crystal & space group & method & result & experiment \\
\hline
rock-salt LaTe & Fm-3m & DFT-r2SCAN & ρ 6.46 g/cc; signed distance to the hull of all other phases (positive above) -105 meV atom⁻¹; E_coh 4.94 eV atom⁻¹; density of states at the Fermi energy 0.71 per eV per atom & density = 6.68 g/cm³ (cubic, theoretical density) \\
Mg2N3P & P42/mnm, tetragonal & DFT-r2SCAN & ρ 2.96 g/cc; signed distance to the hull of all other phases (positive above) 66 meV atom⁻¹; E_coh 4.59 eV atom⁻¹ & - \\
silver mercury vanadium oxide AgHgVO4 & Pnma, orthorhombic & DFT-r2SCAN & ρ 7.05 g/cc; signed distance to the hull of all other phases (positive above) 18 meV atom⁻¹; E_coh 4.20 eV atom⁻¹ & - \\
La2Al4O9 & Pbam & DFT-r2SCAN & ρ 4.84 g/cc; signed distance to the hull of all other phases (positive above) 115 meV atom⁻¹; E_coh 6.59 eV atom⁻¹ & - \\
SrAu2O2 & I41/amd & DFT-r2SCAN & ρ 9.73 g/cc; signed distance to the hull of all other phases (positive above) 158 meV atom⁻¹; E_coh 4.10 eV atom⁻¹ & - \\
Ta-Pd compound TaPd2 & I4/mmm, tetragonal & DFT-r2SCAN & ρ 13.81 g/cc; signed distance to the hull of all other phases (positive above) 7 meV atom⁻¹; E_coh 5.83 eV atom⁻¹; density of states at the Fermi energy 0.41 per eV per atom & - \\
arsenic telluride & Pnma, orthorhombic & r2SCAN+D4 & ρ 5.32 g/cc; signed distance to the hull of all other phases (positive above) 45 meV atom⁻¹ & As2Te3 (C2/m): density = 6 g/cm³ (300 K) \\
Sr-Au compound SrAu2 & P6/mmm, hexagonal & r2SCAN+rVV10 & ρ 10.74 g/cc; E_coh 3.93 eV atom⁻¹; density of states at the Fermi energy 0.285 per eV per atom & - \\
Mg-In-Al compound Mg13In4Al12 & I-43m, cubic & DFT-r2SCAN & ρ 3.12 g/cc; E_coh 2.58 eV atom⁻¹; density of states at the Fermi energy 0.404 per eV per atom & - \\
Na7AuSi4O12 & P1 & DFT-r2SCAN & ρ 3.48 g/cc; signed distance to the hull of all other phases (positive above) 68 meV atom⁻¹; E_coh 5.02 eV atom⁻¹ & - \\
thulium ruthenium germanide Tm2Ru3Ge5 & Ibam, orthorhombic & DFT-r2SCAN & ρ 9.69 g/cc; signed distance to the hull of all other phases (positive above) -33 meV atom⁻¹; density of states at the Fermi energy 0.14 per eV per atom & - \\
CsThSbTe & R3m & r2SCAN+rVV10 & ρ 6.15 g/cc; signed distance to the hull of all other phases (positive above) 75 meV atom⁻¹; E_coh 4.31 eV atom⁻¹ & - \\
Li-Pd compound Li3Pd2 & I4/mmm, tetragonal & r2SCAN+D4 & ρ 5.81 g/cc; signed distance to the hull of all other phases (positive above) 15 meV atom⁻¹; density of states at the Fermi energy 0.23 per eV per atom & - \\
NiO8P2Ti & Pnnm, orthorhombic & r2SCAN+U & ρ 3.80 g/cc; signed distance to the hull of all other phases (positive above) 37 meV atom⁻¹ & - \\
nickel zinc germanide Ni4Zn3Ge & Im-3m, cubic & DFT-r2SCAN & ρ 8.96 g/cc; signed distance to the hull of all other phases (positive above) 18 meV atom⁻¹; E_coh 3.58 eV atom⁻¹; density of states at the Fermi energy 0.50 per eV per atom & - \\
NaLiSc2Te4 & P-3m1 & r2SCAN+rVV10 & ρ 4.84 g/cc; signed distance to the hull of all other phases (positive above) 2 meV atom⁻¹; E_coh 4.05 eV atom⁻¹ & - \\
HLiO9S2Sr2 & P1, triclinic & DFT-PBEsol & ρ 3.42 g/cc; signed distance to the hull of all other phases (positive above) 31 meV atom⁻¹ & - \\
beryllium antimonide BeSb2 & C2/c, monoclinic & r2SCAN+rVV10 & ρ 5.38 g/cc; signed distance to the hull of all other phases (positive above) 9 meV atom⁻¹; E_coh 3.14 eV atom⁻¹ & - \\
brannerite-type manganese metavanadate & C2/m, monoclinic & r2SCAN+U & ρ 4.14 g/cc; signed distance to the hull of all other phases (positive above) -16 meV atom⁻¹ & - \\
ZrNb2C2 & Fddd & DFT-r2SCAN & ρ 7.18 g/cc; signed distance to the hull of all other phases (positive above) 53 meV atom⁻¹; E_coh 7.46 eV atom⁻¹; density of states at the Fermi energy 0.53 per eV per atom & - \\
zinc beryllium oxide Zn3BeO4 & I-42m, tetragonal & DFT-r2SCAN & ρ 5.40 g/cc; signed distance to the hull of all other phases (positive above) 39 meV atom⁻¹; E_coh 4.35 eV atom⁻¹ & - \\
Sc-V-Re compound Sc2VRe3 & R-3m, rhombohedral & DFT-r2SCAN & ρ 11.46 g/cc; signed distance to the hull of all other phases (positive above) -7 meV atom⁻¹; E_coh 6.24 eV atom⁻¹; density of states at the Fermi energy 0.58 per eV per atom & - \\
Ni-Zn compound NiZn2 & C2/m, monoclinic & DFT-r2SCAN & ρ 8.52 g/cc; signed distance to the hull of all other phases (positive above) 46 meV atom⁻¹; E_coh 2.71 eV atom⁻¹; density of states at the Fermi energy 0.43 per eV per atom & - \\
PdHf3V8O24 & P-1 & DFT-HSE06 & ρ 4.88 g/cc & - \\